Simulation summary

IrSbS4 (C2/m), at 600 K by r2SCAN+rVV10 => median free path of the heat carriers 41 nm, median group speed of heat-conducting phonon modes 3.1 km s⁻¹, median heat-carrier lifetime 12 ps